Computed values

- Si0.5Ge0.5(100), with OH on each dimer's Si and H on its Ge, on alternate sides of the row, after replacing 0.8 OH per nm² by F, 1.23 nm² cell: r2SCAN+rVV10 (remark: from a provisional projection; one random arrangement of the alloy) average ICOHP of intact back bonds to Ge and Si before modification, for surface Si that bonds to 1 added F -5.35 eV, mean ICOHP of the unbroken Si–Ge and Si–Si backbonds after surface modification (surface Si bound to 1 of the added F atoms) -5.43 eV
- isolated slab with 5 metal-atom layers built from bulk P21/c Hf0.5Zr0.5O2 in the (111) orientation, Hf and Zr in alternate planes, with 6 H2O taken up on each face per 49 Å² cell: r2SCAN+rVV10 (remark: not checked against measurements; some molecules are loosely bound and turn easily; sensitive to the arrangement of H) effective CN in cation plane 1, counted from the surface of higher vacuum energy 6.8, effective CN in cation plane 2, counted from the surface of higher vacuum energy 6.6, effective CN in cation plane 3, counted from the surface of higher vacuum energy 6.7, effective CN in cation plane 4, counted from the surface of higher vacuum energy 6.7, effective CN in cation plane 5, counted from the surface of higher vacuum energy 6.8
- gas-phase reaction Ta(GeH3)Cl4 → TaCl4 + GeH3: a collision-limit estimate on r2SCAN-D4//PBE0-D3(BJ) (remark: not checked against measurements) log10 of the upper limit to the high-pressure-limit rate constant (s⁻¹) at 200 °C -1.1, log10 of the upper limit to the high-pressure-limit rate constant (s⁻¹) at 300 °C 2.2, log10 of the upper limit to the high-pressure-limit rate constant (s⁻¹) at 400 °C 4.4
- Si2N2O in the amorphous state, reaction Si-N + HBr → Si-Br + H-N of one molecule with one Si-N bond, at one 1.75 Å bond picked as typical, with the attacked Si bonded to 2 O and 2 N, and the leaving N to 3 Si at angles of 131° and 132° to the bond: r2SCAN+rVV10 (remark: this method missed its lab check on reaction energies; a learned potential made the glass) ΔG of reaction at 25 °C, 1 bar per gas 2.44 eV, ΔG of reaction at 400 °C, 1 bar per gas 3.06 eV, ΔG of reaction at 900 °C, 1 bar per gas 3.85 eV
- MoH2Cp2 adsorbed on Mo(111): detailed balance with unit sticking on RPBE//rev-vdW-DF2 (remark: the same calculation in rev-vdW-DF2 missed its lab check on binding energies; some starts fell apart, so it may be short-lived) log₁₀ of the desorption rate coefficient in s⁻¹ at 200 °C 2.0, log₁₀ of the desorption rate coefficient in s⁻¹ at 300 °C 4.8, log₁₀ of the desorption rate coefficient in s⁻¹ at 400 °C 6.7
- adsorbed N2O on hydroxylated bixbyite-type Y2O3(111), 3.1 bridging OH/nm², coverage 0.52 per nm², intact: r2SCAN+rVV10 shortest N_ads–Y_surf bond distance 2.91 Å, shortest O_ads–Y_surf bond distance 2.75 Å, largest change in nitrogen-oxygen bond length on adsorption 0.003 Å, largest N-N bond length change, adsorbed minus free molecule -0.001 Å
- bare (111)-oriented rhodium surface, C atom (in C8H10O2Ru; bonded to 3 H and C; one of 2 alike) of the adsorbed product of the step Ru(dmbd)(CO)3 → Ru(dmbd)(CO)2* + CO* (dmbd = 2,3-dimethylbutadiene), coverage 1.01 per nm²: r2SCAN on r2SCAN+rVV10 geometries (remark: the product may have lower forms; a charge-transfer final state, so the main line may lie higher) Bader charge on C in the core-hole state, including the charge of the hole -1.13 e, adsorbate Bader electron gain in the core-hole state (overstates charge transfer) 0.78
- reaction HfCp(NH)* → HfCpN* + H* on Hf/N-terminated HfN(100): rev-vdW-DF2 (remark: this method missed its lab check; the program warned about an electronic state; the barrier may be too low, as DFT didn't follow the whole path) activation energy from the adsorbed reactant 1.02 eV
- gas-phase dissociation GeMe(vinyl)⁺ → Ge(vinyl) + CH3⁺: ωB97M-V//ωB97X-D3(BJ) (remark: not checked against measurements) ΔE of dissociation at 0 K 4.68 eV
- bare Ir(111), surface Ir atom (bonded to 9 Ir, and to Mg of the adsorbate; level with the adsorbate-free surface's top heavy atom; one of 2 alike) beside intact adsorbed MgCp2, coverage 0.98 per nm²: r2SCAN ΔSCF on r2SCAN+rVV10 geometries (remark: its lab check passed, but had no case like this; partly dissociated, with a bond stretched by over 18%) Ir 4f7/2 core-electron binding energy (CEBE) from E_F on a scale anchored to one measured line 60.26 eV, Ir 4f7/2 core-level shift with respect to the substrate line -0.55 eV, Ir 4f7/2 core-level shift excluding final-state screening, relative to the same line of the substrate -0.59 eV, screening component of the substrate-referenced iridium 4f7/2 binding-energy shift 0.04 eV
- aqueous cleavage of the Si-O bond of Si(OSi(OH)3)2(OH)-OSi(OH)3 (a cluster model of SiO2) by water, 3 further explicit waters, in pure water, associative path: r2SCAN-D4/SMD//B3LYP-D4 (remark: this method missed its lab check) reactant-complex free energy at 25 °C, referenced to the free reactants -9.4 kJ/mol, free energy of the adduct intermediate relative to the isolated reactants at 25 °C 63.4 kJ/mol, Gibbs free energy ΔG at 25 °C of the second transition state, in which the Si–O bond breaks and H is transferred, referenced to infinitely separated reactants 69.0 kJ/mol, Gibbs energy ΔG of the post-reactive complex relative to the reactants at infinite separation (25 °C) 11.8 kJ/mol
- a-InGaO (In:Ga = 1:1), O atom (bonded to 2 In and 1 Ga; 2.50 Å from the defect) at an O vacancy holding one H (charge -1; as H on metal; the missing O was bonded to 4 In; nearest metals In at 2.1 Å, In at 2.3 Å, In at 2.3 Å, In at 2.6 Å and Ga at 3.1 Å): r2SCAN (remark: not checked against measurements; a learned potential made the glass; it may ionize in a larger cell; metals trap two of the electrons, and in HSE06 such forms are almost never as stable as charge +1; without the cell's charged background, about 0.2 eV higher per unit of positive charge; with the core hole its sign may differ) initial-state ΔBE(O 1s) vs. the O mean in the defect-free film -0.31 eV, O 1s BE shift (initial state only, same atom, defective minus pristine) 0.07 eV